Within r²SCAN, the Re(Sc) defect in Al-Sc compound Al3Sc (space group Pm-3m, #221) is found to have a q_Bader(Re) of -3.64 e, an atomic magnetic moment of rhenium of 0 μB, a relaxation volume ΔV_rel of -9.9 Å^3 and a shortest rhenium-aluminum distance of 2.64 angstrom. Within r²SCAN, interstitial Re in amorphous Ru50Zr50 (optimized from starting points in the largest free-volume pockets, avg. over sites) (remark: a learned potential made the glass) is found to have a QB(Re) at the TS of the lowest-Ea hop of -1.17 e, a VB(Re) at the TS of the lowest-Ea hop of 22.9 Å^3, a magnetic moment of Re at the saddle point of the jump with the lowest migration barrier of 0 μB and a first-neighbor distance of Re at the saddle of the hop with the lowest activation energy of 2.42 angstrom. Within r²SCAN, cleavage through a sheet of Re on Co sites in the (111) plane of CoSi2 (space group Fm-3m) (fluorite-type structure, 2.05 Re per nm² or 1 per 4 primitive cells of the plane, neutral cell, cut between atomic planes 1.53 Å apart, with Si outermost on both sides, with Re on the relaxed surface after cleaving) is found to have a q_Bader(Re) of -0.96 e, a shortest rhenium-silicon distance of 2.441 angstrom and a z(Re) − z(topmost host atom) of -0.59 angstrom. Re on Zr's site in amorphous ZrB2 (mean over sites) was studied in r²SCAN (remark: a learned potential made the glass), where its net atomic charge of Re from Bader analysis equals 0.13 e, its Bader atomic volume of Re equals 17.4 Å^3, its local moment on the Re atom equals 0 μB and its d_min(Re–X), X = any neighbouring atom equals 2.25 angstrom. Within r²SCAN, Re migration by the vacancy mechanism in TiB2 (space group P6/mmm) (on Ti's site, paired with a vacancy of Ti) is found to have a Bader charge on Re at the saddle point of 0.48 e, a μ(Re) at the transition state of 0 μB, a saddle-point relaxation volume of 5.8 Å^3, a shortest Re–B separation in the transition-state geometry of 2.03 angstrom and a shortest Re–Ti separation in the transition-state geometry of 2.39 angstrom. Re on Mo's site in MoP (space group P-6m2) was studied in r²SCAN, where its q_Bader(Re) equals 0.38 e, its atomic magnetic moment of rhenium equals 0 μB, its relaxation volume ΔV_rel equals -1.3 Å^3, its shortest rhenium-phosphorus distance equals 2.44 angstrom and its shortest rhenium-molybdenum distance equals 3.17 angstrom.